Calculated properties

At the rev-vdW-DF2 with spin-orbit coupling level, a 5-layer stack of MoS2 in AbA BcB CbC BcB CaC stacking (site order: bottom to top, uppercase = anion) (remark: not checked against measurements) shows a conduction band minimum relative to the vacuum above (at 0.53 of the way from Γ to K) of -4.673 eV, a share of the conduction band minimum on layer 1 from the bottom of 15 %, a share of the conduction band minimum on layer 2 from the bottom of 28 %, a share of the conduction band minimum on layer 3 from the bottom of 30 %, a share of the conduction band minimum on layer 4 from the bottom of 22 % and a share of the conduction band minimum on layer 5 from the bottom of 5 %.